Simulation summary

ScRhTe in F$\bar{4}$3m, no. 216 by r2SCAN+rVV10 -> magnetization M 0.00 μB/atom
Li$_7$MgCu$_4$Ge$_3$Si in R3m, no. 160 by r2SCAN+rVV10 -> magnetization M 0.00 μB/atom
Mg$_2$AgIn in P4/mmm, no. 123 by r2SCAN meta-GGA -> magnetization M 0.00 μB/atom
Mg$_8$Cu$_2$AgIn$_3$ in Cmmm, no. 65 by r2SCAN meta-GGA -> magnetization M 0.00 μB/atom
Ba$_4$Nb$_2$O$_9$ in P321, no. 150 by r2SCAN meta-GGA -> magnetization M 0.00 μB/atom
Ta$_2$Nb$_2$Re$_3$ in I4/mmm, no. 139 by DFT (PBEsol) -> magnetization M 0.00 μB/atom
KTlZnSiTe$_4$ in I222, no. 23 by HSE06 hybrid DFT -> magnetization M 0.00 μB/atom
BaNiO2 in P4/nmm, no. 129 by r2SCAN+U -> magnetization M 0.00 μB/atom
2H-LiTaSe2 in P63/mmc by r2SCAN+rVV10 -> magnetization M 0.00 μB/atom
Ag2Ni3Mn3FePt(AsO4)2(PO4)4 in C2 by r2SCAN+U -> magnetization M 0.00 μB/atom
Li4Al3NbO8 in P63/mmc by r2SCAN meta-GGA -> magnetization M 0.00 μB/atom
hexagonal ReB$_2$ by r2SCAN meta-GGA -> magnetization M 0.00 μB/atom
Cs2NaP3O9 in P213 by r2SCAN meta-GGA -> magnetization M 0.00 μB/atom
BeZn$_8$As$_6$ in Cmm2, no. 35 by r2SCAN meta-GGA -> magnetization M 0.00 μB/atom
Hg$_2$BeTe$_3$ in Cc, no. 9 by r2SCAN meta-GGA -> magnetization M 0.00 μB/atom
HfTiN$_2$ in Fd$\bar{3}$m, no. 227 by r2SCAN meta-GGA -> magnetization M 0.00 μB/atom
2H-SnS2 in P-3m1 by r2SCAN meta-GGA -> magnetization M 0.00 μB/atom
SrLa$_2$Be$_2$P$_4$ON$_{10}$ in P4bm, no. 100 by r2SCAN meta-GGA -> magnetization M 0.00 μB/atom
CaLaAgSe$_2$S in Pnma, no. 62 by r2SCAN meta-GGA -> magnetization M 0.00 μB/atom
CaTaN$_2$ in R$\bar{3}$m, no. 166 by DFT (PBEsol) -> magnetization M 0.00 μB/atom
La$_6$Al$_{14}$Sn$_{18}$Ge$_2$Sb$_{19}$ in P$\bar{3}$m1, no. 164 by DFT (PBEsol) -> magnetization M 0.00 μB/atom
HgSe in Pnma, no. 62 by r2SCAN+rVV10 -> magnetization M 0.00 μB/atom
Mn$_2$Ni$_8$Ga$_3$Al$_2$Si in R$\bar{3}$m, no. 166 by r2SCAN meta-GGA (remark: the magnetic order is undecided) -> magnetization M 0.55 μB/atom
Ti$_3$C$_2$Cl$_2$ in R$\bar{3}$m, no. 166 by r2SCAN meta-GGA -> magnetization M 0.00 μB/atom
Be$_2$SiS$_4$ in Pmn2$_1$, no. 31 by r2SCAN+rVV10 -> magnetization M 0.00 μB/atom
Cu$_3$Au$_3$Nb$_2$Te$_8$ in R3m, no. 160 by r2SCAN meta-GGA -> magnetization M 0.00 μB/atom
OsGaAl in Fdd2, no. 43 by HSEsol -> magnetization M 0.00 μB/atom
K$_2$LiAsO$_4$ in P2$_1$, no. 4 by r2SCAN meta-GGA -> magnetization M 0.00 μB/atom
Pa$_2$Ir$_2$Sn in P4/mbm, no. 127 by r2SCAN meta-GGA -> magnetization M 0.00 μB/atom
Ca5Al2Sb6 in Pbam by r2SCAN meta-GGA -> magnetization M 0.00 μB/atom
Zn$_2$AuInSn$_2$Te$_8$ in C2/m, no. 12 by r2SCAN+rVV10 -> magnetization M 0.00 μB/atom
ReSiB$_3$As$_4$ in P3m1, no. 156 by r2SCAN meta-GGA -> magnetization M 0.00 μB/atom